Simulation summary

With r2SCAN+rVV10, we obtain for N<sub>2</sub> adsorbed at the bare (10-10) facet of GaN (associative (non-dissociative) adsorption at 1.01 nm⁻²) a shortest bond length between an N atom of the adsorbate and an Ga atom of the surface of 2.44 Å and a largest Δr(N–N) upon adsorption of 0.000 Å. Calculations on Ga(NMe2)3 adsorbed on bare β-Ga2O3(010) (associative (non-dissociative) adsorption at 0.73 nm⁻²) with r2SCAN+rVV10 (remark: the surface is metastable, as it has a lower form; at best metastable, as a reacted form is lower in r2SCAN+rVV10) yield a shortest bond length between an N atom of the adsorbate and an Ga atom of the surface of 1.98 Å, a shortest bond length between an Ga atom of the adsorbate and an O atom of the surface of 1.88 Å, a maximum adsorption-induced Ga–N bond length change of 0.232 Å, a maximum adsorption-induced C–N bond length change of 0.047 Å and a maximum adsorption-induced C–H bond length change of 0.011 Å. Calculations on In(NMe2)3 adsorbed on amorphous InGaZnO4 with 6.9 OH per nm² (associative (non-dissociative) adsorption at 0.86 nm⁻²) with r2SCAN+rVV10 (remark: one small patch, and a learned potential made the glass; the surface is metastable, as it has a lower form) yield a shortest bond length between an N atom of the adsorbate and an Ga atom of the surface of 2.02 Å, a shortest bond length between an In atom of the adsorbate and an O atom of the surface of 2.09 Å, a shortest H-bond distance r(H···N), surface O-H donor of 1.60 Å, a maximum adsorption-induced In–N bond length change of 0.183 Å and a maximum adsorption-induced C–N bond length change of 0.031 Å.